RPBE on rescaled r2SCAN geometries predicts that the V_N–He complex in Ta2N (ditantalum nitride) (space group P-31m, #162) (minimum-energy site among the crystallographically distinct N positions) (remark: not checked against measurements) has a base-10 logarithm of the number of vacancies per host atom needed to bind half of the helium atoms at 100 °C of -15.1, a base-10 logarithm of the number of vacancies per host atom needed to bind half of the helium atoms at 400 °C of -8.5 and a base-10 logarithm of the number of vacancies per host atom needed to bind half of the helium atoms at 800 °C of -5.3.
r2SCAN with HSE06 band edges gives Rh on Ga's site in Ga3AlP4 (space group P-43m) (an ordered alloy, in the growth that favours it most, with chemical potentials relative to the elements of -1.3 eV for Rh and -0.59 eV for Ga) (remark: an unsure finite-size correction; not checked against measurements) an E_form at the VBM (q = -4) of 11.33 eV.
LAK ΔSCF on r2SCAN geometries predicts that an O atom (neighbours Ga at 1.96 Å (which has 5 O), In at 2.03 Å (4 O), In at 2.16 Å (5 O); 2.79 Å from the defect) at an O vacancy holding one H (charge +1; as H on metal; the missing O was bonded to 1 In and 2 Ga; nearest metals Ga at 1.9 Å, Ga at 1.9 Å, In at 2.4 Å, In at 3.4 Å and Ga at 3.5 Å) in amorphous In-Ga-O with In:Ga = 1:1 (remark: not checked against measurements; a learned potential made the glass; without the cell's charged background, about 0.2 eV higher per unit of positive charge) has an O 1s core-level shift (CLS) from the mean O binding energy in the pristine film of 0.13 eV.
LDA + Kubo-Greenwood on PBEsol geometries gives randomly distributed Pt_Ni substitutional defects in NiAl (nickel monoaluminide) (space group Pm-3m, #221) (concentration 50% on the nickel sublattice, 25.0 per 100 sites overall, frozen ions, orientationally averaged) (remark: spin-orbit coupling, which is left out, would probably raise it) a ρ0 of 11.8 μΩ·cm and a concentration-normalised residual resistivity of the defects of 0.47 μΩ cm per % of sites.
PBEsol molecular dynamics gives one impact of a neutral 50 eV Ar atom on Mo(110), with half a layer of O in threefold hollows (2×1) (incident along the normal, on a line that passes 0.97 Å from Mo 0.1 Å below the top and 1.70 Å from Mo at the top, slab at 0 K) (remark: not checked against measurements; one trajectory, not a mean) a reflected Ar kinetic energy of 3.52 eV and a percentage of initial kinetic energy retained by the reflected argon of 7.0 %.
rev-vdW-DF2//r2SCAN+rVV10 predicts that the etch reaction SnF4(s) + 2 THF(g) → SnF4(THF)2(g) of bulk SnF4 (space group I4/mmm) (remark: only r2SCAN+rVV10 has a lab check's verdict) has an energy of the overall reaction per atom removed of -0.37 eV.
HSE06 predicts that F on N's site with added H near the interface of Si3N4 on the polar faces of GaN (in the GaN, 6.1 Å away from interface 1 with Si3N4, gallium face (0001)) (remark: one site in one model; a metastable level; this method missed its lab check) has a +3/+2 CTL relative to the GaN VBM of 2.52 eV and a +2/+1 CTL relative to the GaN VBM of 0.83 eV.
LAK on r2SCAN geometries predicts that an O atom (bonded to 4 Zn; 3.97 Å from the defect) at an O vacancy with one H 3.6 Å away (charge -1; as H on metal; the missing O was bonded to 2 In and 2 Zn; the metals nearest to the vacant site are In at 1.8 Å, In at 2.1 Å, Zn at 2.3 Å, Zn at 2.4 Å and In at 3.5 Å) in a-InGaZnO (In:Ga:Zn = 1:1:4) (remark: such values missed their lab check; a learned potential made the glass; it may ionize in a larger cell; metals trap two of the electrons, and in HSE06 such forms are almost never as stable as charge +1) has a ¹⁷O QCC (C_Q) of 1.99 MHz.
transition-state theory with Eckart tunneling on PBE0-D3(BJ)//ωB97X-D3(BJ) predicts that the gas-phase reaction TaI5 + PH3 → Ta(PH2)I4 + HI (remark: the same calculation in ωB97M-V missed its lab check on rates) has a log10 of the high-pressure-limit rate constant (cm³ molecule⁻¹ s⁻¹) at 100 °C of -21.6, a log10 of the high-pressure-limit rate constant (cm³ molecule⁻¹ s⁻¹) at 200 °C of -19.9, a log10 of the high-pressure-limit rate constant (cm³ molecule⁻¹ s⁻¹) at 300 °C of -18.7 and a log10 of the high-pressure-limit rate constant (cm³ molecule⁻¹ s⁻¹) at 400 °C of -17.8.
HSE06 predicts that a B self-interstitial in BN (boron nitride) (space group F-43m, #216) (total magnetic moment 0 μB for q = +1 and 1 μB for q = 0, metastable configuration at q = 0) (remark: other motions may carry the capture; such barriers missed their lab check, and real ones can be far lower) has a Marcus barrier for electron capture in charge state +1 of 0.18 eV.
HSE06 predicts that the Sn–vacancy complex (Sn_Ga–V_N) in wurtzite gallium nitride (space group P6_3mc, #186) (charge +1, spin 1/2, about C1 symmetry, nucleus: Ga with 3 N at 1.92 to 1.96 Å, with the most spin) has a nuclear quadrupole coupling constant (NQCC) of gallium-69 of 43.4 MHz, an EFG asymmetry (Vxx − Vyy)/Vzz of 0.38, a ∫(ρ↑ − ρ↓) dV over the atom's Voronoi cell of 0.179 electrons, a s-projected spin magnetization within the atom's PAW sphere of 0.037 electrons, a l = 1 component of the spin population in the atom's PAW sphere of 0.060 electrons and a d-projected spin magnetization within the atom's PAW sphere of 0.005 electrons.
RPBE//rev-vdW-DF2 predicts that the reaction SiBr* + H* → HBr* + Si* on Si/Ti-terminated C54-TiSi2(131) (axes a < b < c) (remark: not checked against measurements) has a ΔEr (each adsorbed species calculated separately) of 0.08 eV.
RPBE on rescaled r2SCAN geometries predicts that interstitial F in VC (space group Fm-3m) (most stable site, F takes a site of C and pushes that atom out, F next to 6 V and 4 C, host C displaced off the lattice sites, F taken from F2 gas) (remark: not checked against measurements; run without spin, though r2SCAN would give the crystal moments) has a solution energy E_sol excluding zero-point energy of 0.25 eV and an energy of solution corrected for zero-point vibrations using r2SCAN frequencies of 0.27 eV.
G0W0@ωB97X-D3(BJ)//ωB97X-D3(BJ) gives gaseous Sb(NMe2)2 (name: bis(dimethylamido)antimony) (remark: not checked against measurements) a negative of the energy of occupied level 13 relative to vacuum, counted from the highest, degenerate levels grouped of 15.1 eV, a negative of the energy of occupied level 14 relative to vacuum, counted from the highest, degenerate levels grouped of 15.4 eV, a negative of the energy of occupied level 15 relative to vacuum, counted from the highest, degenerate levels grouped of 15.7 eV, a negative of the energy of occupied level 16 relative to vacuum, counted from the highest, degenerate levels grouped of 17.3 eV, a negative of the energy of occupied level 17 relative to vacuum, counted from the highest, degenerate levels grouped of 19.9 eV and a negative of the energy of occupied level 18 relative to vacuum, counted from the highest, degenerate levels grouped of 20.4 eV.
LAK on r2SCAN geometries gives an O atom (bonded to 1 Ga and 3 Zn; 3.63 Å from the defect) at interstitial H (charge +1; as a hydroxyl; nearest metals Ga at 2.4 Å, Zn at 2.4 Å, Ga at 2.7 Å, Ga at 2.7 Å and Zn at 2.9 Å) in amorphous Ga-Zn-O with Ga:Zn = 1:1 (remark: such values missed their lab check; a learned potential made the glass; includes a lasting rearrangement of the glass) a ¹⁷O QCC (C_Q) of 2.92 MHz.
DD-PBE0 on HSE06 geometries predicts that interstitial H next to interstitial H in ZrSiO4 (space group I41/amd) (charge +1, spin 1/2, about C1 symmetry, nucleus: O with 1 Si at 1.61 Å and 2 Zr at 2.16 to 2.21 Å, 2.16 Å from the atom with the most spin) (remark: this charge is never the stable one; the sign means little, as η is near 1) has a ¹⁷O NQCC of -2.78 MHz.
r²SCAN gives an O atom (bonded to 4 In at 2.17 to 2.31 Å) in amorphous In2O3 (pristine structure from quench run 6) (remark: such values missed their lab check; a learned potential made the glass) a ¹⁷O QCC (C_Q) of -1.79 MHz and an electric-field-gradient (EFG) asymmetry η of 0.44.
r²SCAN predicts that an O atom (bonded to 1 In and 3 Zn; 2.70 Å from the defect) at an O vacancy (charge +2; the missing O was bonded to 4 Zn; nearest metals Zn at 2.1 Å, Zn at 2.4 Å, Zn at 2.5 Å, Zn at 3.1 Å and Zn at 3.2 Å) in amorphous In-Zn-O with In:Zn = 1:5 (remark: such values missed their lab check; a learned potential made the glass; includes a lasting rearrangement of the glass) has a ¹⁷O QCC (C_Q) of 3.08 MHz and an electric-field-gradient (EFG) asymmetry η of 0.34.
PBEsol predicts that manganese at the Σ3 (111) coherent twin boundary with a [1-10] tilt axis in fcc iridium (substitutional at Ir site, 3.12 solute atoms/nm²) has a magnetic moment of the Mn solute of 2.60 Bohr magnetons.
r²SCAN predicts that a substitutional F impurity at the O site in hexagonal lanthanum oxide (O site with 6 La ligands, mean bond length 2.73 Å, net spin moment 1 μB when the charge is 0 and 0 μB when it is -1, metastable geometry at charge -1) (remark: one charge would lose its carrier to a band; the host also self-traps holes; such energies were too low in their lab check) has a vertical PL energy, valence band hole captured by the defect at q = -1 of 3.73 eV.
rev-vdW-DF2 with spin-orbit coupling predicts that H-WTe2 (one layer) over a polar α-In2Se3-prototype Ga2S3 monolayer (1×1 on 1×1 cells, the polar layer strained to fit, the polar layer's dipole towards H-WTe2, which lies on its fourfold side) (remark: not checked against measurements) has a valence band edge of H-WTe2 relative to the vacuum below the polar layer of -6.138 eV, a conduction band offset (H-WTe2's edge minus the polar layer's) of -0.151 eV and a conduction band edge of H-WTe2 relative to the vacuum below the polar layer of -5.323 eV.
RPBE//rev-vdW-DF2 gives N adatom on Rh(111) at an hfac precoverage of 1.3×10¹⁴ cm⁻² (1.57 nm² cell, hfac: hexafluoroacetylacetonate) (remark: the same calculation in rev-vdW-DF2 missed its lab check on clean surfaces; the clean surface's cell may differ in width) a change in adsorption energy relative to the clean surface (positive = weaker binding) of 0.06 eV.
binary-encounter-Bethe (BEB) theory on G0W0 levels//ωB97X-D3(BJ) predicts that gaseous c-C4H2F4 (name: 3,3,4,4-tetrafluorocyclobutene) (remark: not checked against measurements) has an electron collisional ionisation rate coefficient in a Maxwellian plasma with kT_e = 2 eV of 6.5e-17 m³/s, an electron collisional ionisation rate coefficient in a Maxwellian plasma with kT_e = 3 eV of 8.1e-16 m³/s, an electron collisional ionisation rate coefficient in a Maxwellian plasma with kT_e = 5 eV of 7.6e-15 m³/s and an electron collisional ionisation rate coefficient in a Maxwellian plasma with kT_e = 10 eV of 5.4e-14 m³/s.
HSE06-D3(BJ)//r2SCAN+rVV10 with a ωB97M-V cluster correction predicts that the reaction Cl* + H* → HCl(g) (recombinative desorption) at neighbouring atoms of two dimers in one row (Ge-Cl and Si-H) on otherwise H-covered Ge(001)-2×1 (2.56 nm² cell) (remark: not checked against measurements) has a net reaction energy to the desorbed, separated products of 2.79 eV.